DFT results

At the hybrid DFT (HSE06) level, Pu2PCl2 (R-3m) shows a calculated E_gap of 0.00 eV.
According to hybrid DFT (HSE06), Ra4CaCu2O6(CO3) (Amm2) (remark: Its Cu is formally divalent, but has no moment here. Opposed spins weren't tried, and may lie lower and have a far wider gap, so this state and its values may be false) has a calculated E_gap of 1.94 eV.